Computed values

PBEsol gives ZnAgSr$_{2}$ (space group Pm) a lattice constant a of 4.483 Å, a lattice constant b of 4.566 Å, a lattice constant c of 6.313 Å, a density of 4.789 g/cm³, a mean distance to the nearest neighbour of 2.994 Å and a mean distance from Sr to its 7 nearest neighbours of 3.347 Å.
r2SCAN predicts that an Al-on-In substitution ($\mathrm{Al_{In}}$) (site 2 of 2) in In$_{3}$RhMg$_{12}$ (space group P4/mmm) (dopant: Al, 8.33%) has a lattice constant a of 4.380 Å, a lattice constant c of 17.40 Å, a mean distance from the doped site to its 12 nearest neighbours of 3.100 Å and a change in volume per atom of -0.402 %.
PBEsol gives a Fe-on-Ni substitution ($\mathrm{Fe_{Ni}}$) (next to 2 Co, 8 Ni and 2 Pd) in Ni$_{5}$Pd$_{4}$Co$_{7}$ (space group Pmm2) (dopant: Fe, 20%) a lattice constant a of 2.568 Å, a lattice constant b of 4.121 Å, a lattice constant c of 17.60 Å, a mean distance from the doped site to its 12 nearest neighbours of 2.520 Å and a change in volume per atom of 0.381 %.
r²SCAN+D3(BJ) predicts that a Br-on-S substitution ($\mathrm{Br_{S}}$) (site 2 of 3) in Ta$_{2}$PtS$_{6}$ (space group C2/m) (substituted fraction x = 1/18) has a lattice constant a of 12.02 Å, a lattice constant b of 3.292 Å, a lattice constant c of 10.06 Å, a mean distance from the doped site to its 3 nearest neighbours of 2.644 Å and a change in volume per atom of 1.886 %.
r2SCAN predicts that Rh substituting for Co in MgCoGe (space group P4/nmm) (1 in 8) has a lattice constant a of 3.883 Å, a lattice constant c of 6.126 Å, a mean distance from the doped site to its 4 nearest neighbours of 2.451 Å and a change in volume per atom of 1.573 %.
r2SCAN predicts that a C-on-Ge substitution ($\mathrm{C_{Ge}}$) in GeS$_{2}$ (space group I$\bar{4}$2d) (substituted fraction x = 1/10) has a lattice constant a of 5.628 Å, a lattice constant c of 8.855 Å, a mean distance from the doped site to its 4 nearest neighbours of 1.845 Å and a change in volume per atom of -3.047 %.
r2SCAN gives a Bi-on-As substitution ($\mathrm{Bi_{As}}$) (site 2 of 3) in Ga$_{8}$PAs$_{5}$Sb$_{2}$ (space group Pmm2) (substituted fraction x = 1/10) a lattice constant a of 4.107 Å, a lattice constant b of 8.219 Å, a lattice constant c of 11.57 Å, a mean distance from the doped site to its 4 nearest neighbours of 2.657 Å and a change in volume per atom of 2.074 %.
r2SCAN gives a Hg-on-In substitution ($\mathrm{Hg_{In}}$) in InMg$_{2}$PN$_{4}$ (space group Pmn2$_{1}$) (substituted fraction x = 1/8) a lattice constant a of 6.467 Å, a lattice constant b of 5.656 Å, a lattice constant c of 5.233 Å, a mean distance from the doped site to its 4 nearest neighbours of 2.318 Å and a change in volume per atom of 0.471 %.
r2SCAN gives a Mn-on-Co substitution ($\mathrm{Mn_{Co}}$) (site 3 of 3) in Co$_{7}$IrSi$_{8}$ (space group R3) (substituted fraction x = 1/14) a lattice constant a of 6.282 Å, a lattice constant c of 15.41 Å, a mean distance from the doped site to its 13 nearest neighbours of 2.544 Å and a change in volume per atom of 0.461 %.
r²SCAN+D3(BJ) predicts that RuI$_{3}$ (space group P$\bar{3}$1m) has a lattice constant a of 6.823 Å and a lattice constant c of 6.511 Å.
r²SCAN+D3(BJ) gives Sn$_{3}$HfS$_{5}$Se$_{3}$ (space group Pm) a lattice constant a of 8.822 Å, a lattice constant b of 3.711 Å and a lattice constant c of 8.920 Å.
r2SCAN gives Cu substituting for Ge in Sc2CoAl4Ge2 (space group I4/mmm) (1 in 8) a lattice constant a of 4.015 Å, a lattice constant c of 18.72 Å, a mean distance from the doped site to its 9 nearest neighbours of 2.724 Å and a change in volume per atom of -0.210 %.
r2SCAN gives V6W5Mo (space group Immm) a lattice constant a of 4.341 Å, a lattice constant b of 6.132 Å, a lattice constant c of 12.97 Å, a density of 12.71 g/cm³, a mean distance to the nearest neighbour of 2.647 Å and a shortest distance between two atoms of 2.643 Å.
r2SCAN gives a Nb-on-Mo substitution ($\mathrm{Nb_{Mo}}$) in CrMo$_{2}$VN$_{4}$ (space group P$\bar{6}$m2) (substituted fraction x = 1/8) a lattice constant a of 2.772 Å, a lattice constant c of 10.98 Å, a mean distance from the doped site to its 6 nearest neighbours of 2.198 Å and a change in volume per atom of 0.582 %.
r2SCAN predicts that a Ti-on-Ta substitution ($\mathrm{Ti_{Ta}}$) in Nb$_{3}$Ta$_{2}$HfN$_{6}$ (space group P$\bar{6}$m2) (substituted fraction x = 1/8) has a lattice constant a of 2.987 Å, a lattice constant c of 16.67 Å, a mean distance from the doped site to its 6 nearest neighbours of 2.193 Å and a change in volume per atom of -0.410 %.
r2SCAN predicts that a W-on-Sn substitution ($\mathrm{W_{Sn}}$) in SnHgCu$_{2}$Te$_{4}$ (space group I$\bar{4}$2m) (substituted fraction x = 1/4) has a lattice constant a of 6.245 Å, a mean distance from the doped site to its 4 nearest neighbours of 2.628 Å and a change in volume per atom of -1.321 %.
r2SCAN gives SnSi$_{5}$CGe$_{5}$ (space group Cm) a lattice constant a of 16.77 Å, a lattice constant b of 3.822 Å and a lattice constant c of 7.739 Å.
r2SCAN predicts that a Mo-on-Ga substitution ($\mathrm{Mo_{Ga}}$) in chalcopyrite GaCuTe$_{2}$ (substituted fraction x = 1/10) has a lattice constant a of 6.025 Å, a lattice constant c of 12.05 Å, a mean distance from the doped site to its 4 nearest neighbours of 2.629 Å and a change in volume per atom of 0.079 %.
r2SCAN predicts that Sn$_{3}$Ag$_{12}$Mg (space group P4/mmm) has a lattice constant a of 4.170 Å and a lattice constant c of 17.04 Å.
r2SCAN predicts that a Cu-on-Pt substitution ($\mathrm{Cu_{Pt}}$) in PdPt$_{6}$CaSr$_{2}$B$_{2}$ (space group C2/m) (substituted fraction x = 1/18) has a lattice constant a of 9.605 Å, a lattice constant b of 5.527 Å, a lattice constant c of 8.364 Å, a mean distance from the doped site to its 2 nearest neighbours of 2.208 Å and a change in volume per atom of -0.378 %.
r2SCAN gives a Pd-on-Cu substitution ($\mathrm{Pd_{Cu}}$) in CuRu$_{2}$Ti$_{3}$ (space group P4/mmm) (substituted fraction x = 1/4) a lattice constant a of 3.070 Å, a lattice constant c of 9.220 Å, a mean distance from the doped site to its 8 nearest neighbours of 2.702 Å and a change in volume per atom of 0.806 %.
r2SCAN predicts that a Ti-on-Nb substitution ($\mathrm{Ti_{Nb}}$) in VNbSb$_{4}$ (space group Cm) (substituted fraction x = 1/6) has a lattice constant a of 10.15 Å, a lattice constant b of 3.644 Å, a lattice constant c of 8.241 Å, a mean distance from the doped site to its 9 nearest neighbours of 2.906 Å and a change in volume per atom of -0.170 %.
r2SCAN predicts that a Fe-on-Co substitution ($\mathrm{Fe_{Co}}$) (site 2 of 4) in CuCo$_{8}$Sc$_{3}$ (space group Cm) (substituted fraction x = 1/24) has a lattice constant a of 8.392 Å, a lattice constant b of 4.844 Å, a lattice constant c of 8.317 Å, a mean distance from the doped site to its 6 nearest neighbours of 2.424 Å and a change in volume per atom of 0.341 %.
r2SCAN gives Ga7P4As3 (space group Cm) a lattice constant a of 6.787 Å, a lattice constant b of 3.918 Å and a lattice constant c of 22.52 Å.
PBEsol predicts that a Ru-on-Co substitution ($\mathrm{Ru_{Co}}$) (next to 4 Ag, 5 Co and 3 Cu) in Cu$_{2}$AgCo$_{3}$ (space group Cm) (substituted fraction x = 1/18) has a lattice constant a of 13.30 Å, a lattice constant b of 2.569 Å, a lattice constant c of 4.456 Å, a mean distance from the doped site to its 12 nearest neighbours of 2.598 Å and a change in volume per atom of 0.929 %.
PBEsol predicts that Pb substituting for As (5-fold site) in Ba2Ag4SbAs3 (space group C222) (1 in 9) has a lattice constant a of 6.577 Å, a lattice constant b of 6.553 Å, a lattice constant c of 11.05 Å, a mean distance from the doped site to its 5 nearest neighbours of 2.847 Å and a change in volume per atom of 2.000 %.
r2SCAN gives AgTi$_{3}$ (space group P4/nmm) a lattice constant a of 2.899 Å and a lattice constant c of 16.41 Å.
r2SCAN predicts that pyrite-type PdN$_{2}$ has a lattice constant a of 5.055 Å.
PBEsol gives BiAuOS (space group Cmme) a lattice constant a of 5.620 Å, a lattice constant b of 5.628 Å and a lattice constant c of 9.081 Å.
PBEsol predicts that a (001) film of MgY2Se3 (about 9 Å thick (on the ordered crystal's own axes)) has a lattice constant a of 3.952 Å, a mean distance to the nearest neighbour of 2.766 Å and a height between the outermost atoms of 6.020 Å.
r2SCAN gives CuAuZr (space group P$\bar{6}$m2) a lattice constant a of 4.468 Å and a lattice constant c of 2.940 Å.
r2SCAN predicts that a S-on-Te substitution ($\mathrm{S_{Te}}$) in ordered ScTe$_{0.5}$Se$_{0.5}$ (space group P6$_{3}$/mmc) (substituted fraction x = 1/8) has a lattice constant a of 3.936 Å, a lattice constant c of 13.22 Å, a mean distance from the doped site to its 6 nearest neighbours of 2.749 Å and a change in volume per atom of -1.774 %.